At the r2SCAN+rVV10 level, C10H14INO3 (P-1) shows an energy of formation of -0.29 eV per atom.

At the r2SCAN meta-GGA level, TaNi9Sb2 (P4/mmm) shows an energy of formation of -0.17 eV per atom.

At the r2SCAN meta-GGA level, BaSSe₂V (Amm2, orthorhombic) shows an energy of formation of -1.51 eV per atom.

According to r2SCAN meta-GGA, ThCoAs (thorium cobalt arsenide) (P-3m1, trigonal) has an energy of formation of -0.91 eV per atom.

According to r2SCAN meta-GGA, the Ba-Sr-Zn compound Ba₅SrZn₄ (P4/mmm, tetragonal) has an energy of formation of -0.13 eV per atom.

According to r2SCAN meta-GGA, ZrMnFeSi₂ (zirconium manganese iron silicide) (I-4m2, tetragonal) has an energy of formation of -0.60 eV per atom.

According to r2SCAN+U+rVV10, Mn₃CrO₈ (manganese chromium oxide) (R-3m, rhombohedral) has an energy of formation of -1.79 eV per atom.

At the r2SCAN+U+rVV10 level, KMn₂VCl₈ (potassium manganese vanadium chloride) (C2/m, monoclinic) shows an energy of formation of -1.62 eV per atom.

According to r2SCAN meta-GGA, Cu₆GaSi (copper gallium silicide) (Pmm2, orthorhombic) has an energy of formation of -0.09 eV per atom.

At the r2SCAN meta-GGA level, Cs2K2Au2O (C2/m) shows an energy of formation of -0.64 eV per atom.

According to r2SCAN+U, RbNaPuCl6 (P-31c) has an energy of formation of -2.13 eV per atom.

At the r2SCAN meta-GGA level, MgPdP (P21/m) shows an energy of formation of -0.66 eV per atom.

According to r2SCAN+rVV10, Y₃Te₂ (yttrium telluride) (R-3m, rhombohedral) has an energy of formation of -1.21 eV per atom.

According to r2SCAN meta-GGA, ClO₄PaTi (C2/m, monoclinic) has an energy of formation of -3.30 eV per atom.

According to r2SCAN meta-GGA, SmCoH₆ (samarium cobalt hydride) (R-3m, rhombohedral) has an energy of formation of -0.42 eV per atom.

According to r2SCAN meta-GGA, TaW₄Si₁₀ (tantalum tungsten silicide) (I4/mmm, tetragonal) has an energy of formation of -0.33 eV per atom.

At the r2SCAN meta-GGA level, Sr3IrN3 (P63/m) shows an energy of formation of -0.66 eV per atom.

According to r2SCAN+rVV10, RbMnPaSe₃ (rubidium manganese protactinium selenide) (Cmcm, orthorhombic) has an energy of formation of -1.39 eV per atom.

According to r2SCAN meta-GGA, TlCrOsO₆ (thallium chromium osmium oxide) (P312, trigonal) has an energy of formation of -1.36 eV per atom.

According to r2SCAN meta-GGA, RhCu5Zn2 (Pbam) has an energy of formation of -0.14 eV per atom.

At the r2SCAN meta-GGA level, LaErO3 (Pnma) shows an energy of formation of -3.82 eV per atom.

According to r2SCAN meta-GGA, Sb₃SiTi₅ (P6₃/mcm, hexagonal) has an energy of formation of -0.65 eV per atom.

At the r2SCAN meta-GGA level, the Sc-Zr-Pt-Ga compound ScZrPtGa (Amm2, orthorhombic) shows an energy of formation of -0.96 eV per atom.

According to r2SCAN meta-GGA, the Ti-Mn compound Ti₂Mn (I4/mcm, tetragonal) has an energy of formation of 0.02 eV per atom.